DFT results

Within DFT-r2SCAN, Ni12Pt12Si22BAs (space group P1) is found to have a modulus of rigidity of 83 GPa and a Young's modulus (Y) of 217 GPa.

Within DFT-r2SCAN, ScZr2N3 (space group Pnma, No. 62) is found to have a modulus of rigidity of 175 GPa and a Young's modulus (Y) of 425 GPa.

CoOsGe2 (space group P21, No. 4) was studied in DFT-r2SCAN, where its modulus of rigidity equals 85 GPa and its Young's modulus (Y) equals 222 GPa.

Ti2MoN4 (space group Cmmm, No. 65) was studied in DFT-r2SCAN, where its modulus of rigidity equals 155 GPa and its Young's modulus (Y) equals 378 GPa.

Within DFT-r2SCAN, Mn4FeGe3 (space group P-31m, No. 162) is found to have a modulus of rigidity of 60 GPa and a Young's modulus (Y) of 152 GPa.

ordered HgSn0.5Si0.5As2 (space group I-4, No. 82) was studied in r2SCAN+rVV10, where its modulus of rigidity equals 29 GPa and its Young's modulus (Y) equals 75 GPa.

ZnAl2S4 (space group P-3m1) was studied in r2SCAN+D4, where its modulus of rigidity equals 23 GPa and its Young's modulus (Y) equals 59 GPa.

Within r2SCAN+U, Mo31SiO47N (space group P1, No. 1) is found to have a modulus of rigidity of 61 GPa and a Young's modulus (Y) of 167 GPa.

Within r2SCAN+rVV10, YAlSiTe (space group P-3m1, No. 164) is found to have a modulus of rigidity of 20 GPa and a Young's modulus (Y) of 52 GPa.

Within DFT-r2SCAN, ordered Ga1.5Al0.5O3 (space group Cm, No. 8) is found to have a modulus of rigidity of 87 GPa and a Young's modulus (Y) of 226 GPa.

Within DFT-r2SCAN, Na9CaZr24N36 (space group P2/m) is found to have a modulus of rigidity of 80 GPa and a Young's modulus (Y) of 199 GPa.

Ag2HfS3 (space group P31m, No. 157) was studied in r2SCAN+rVV10, where its modulus of rigidity equals 19 GPa and its Young's modulus (Y) equals 53 GPa.

Hf15TaGe16 (space group Cm, No. 8) was studied in DFT-r2SCAN, where its modulus of rigidity equals 72 GPa and its Young's modulus (Y) equals 184 GPa.

Within DFT-r2SCAN, Zn9Ge8Ta2O30 (space group R3, No. 146) is found to have a modulus of rigidity of 66 GPa and a Young's modulus (Y) of 179 GPa.

Within DFT-PBEsol, La2CoCuGe2N2 (space group P-4m2, No. 115) is found to have a modulus of rigidity of 64 GPa and a Young's modulus (Y) of 167 GPa.

Within r2SCAN+rVV10, LiAgF6 (space group R-3, No. 148) is found to have a modulus of rigidity of 21 GPa and a Young's modulus (Y) of 53 GPa.

CuAu2Zn (space group Fm-3m, No. 225) was studied in DFT-r2SCAN, where its modulus of rigidity equals 21 GPa and its Young's modulus (Y) equals 60 GPa.

Ba3La2Bi3 (space group P63/mcm) was studied in r2SCAN+rVV10, where its modulus of rigidity equals 20 GPa and its Young's modulus (Y) equals 51 GPa.

ordered In0.5GaAl0.5O3 (space group Pna21, No. 33) was studied in r2SCAN+rVV10, where its modulus of rigidity equals 66 GPa and its Young's modulus (Y) equals 175 GPa.

TiGaAlGe (space group P4/nmm, No. 129) was studied in DFT (LDA), where its modulus of rigidity equals 77 GPa and its Young's modulus (Y) equals 190 GPa.

Within r2SCAN+rVV10, TiIn31P32 (space group P-43m, No. 215) is found to have a modulus of rigidity of 31 GPa and a Young's modulus (Y) of 81 GPa.

CdSn4Se5 (space group P3m1, No. 156) was studied in r2SCAN+rVV10, where its modulus of rigidity equals 17 GPa and its Young's modulus (Y) equals 45 GPa.

Cs8ThPt6 (space group R-3, No. 148) was studied in r2SCAN+rVV10, where its modulus of rigidity equals 8 GPa and its Young's modulus (Y) equals 21 GPa.

Within DFT-r2SCAN, ThRuAlH2 (space group P63/mmc, No. 194) is found to have a modulus of rigidity of 35 GPa and a Young's modulus (Y) of 96 GPa.

Within DFT-PBEsol, NiCd2 (space group I4/mcm, No. 140) is found to have a modulus of rigidity of 29 GPa and a Young's modulus (Y) of 76 GPa.

NaLi2In3Rh4F24 (space group R-3) was studied in DFT-r2SCAN, where its modulus of rigidity equals 25 GPa and its Young's modulus (Y) equals 62 GPa.

Within DFT-r2SCAN, ScO2 (space group C2/m) is found to have a modulus of rigidity of 95 GPa and a Young's modulus (Y) of 244 GPa.

Zn2Ga2O5 (space group P63/mmc) was studied in DFT-r2SCAN, where its modulus of rigidity equals 54 GPa and its Young's modulus (Y) equals 147 GPa.

Within r2SCAN+rVV10, InMoO2 (space group P21/m, No. 11) is found to have a modulus of rigidity of 54 GPa and a Young's modulus (Y) of 140 GPa.

Within DFT-r2SCAN, wurtzite-derived CdGeN2 is found to have a modulus of rigidity of 76 GPa and a Young's modulus (Y) of 196 GPa.

Within r2SCAN+rVV10, K12(AsO5)(AsO4)3 (space group P1, No. 1) is found to have a modulus of rigidity of 14 GPa and a Young's modulus (Y) of 38 GPa.

RaThSbS (space group P4/nmm, No. 129) was studied in r2SCAN+rVV10, where its modulus of rigidity equals 30 GPa and its Young's modulus (Y) equals 77 GPa.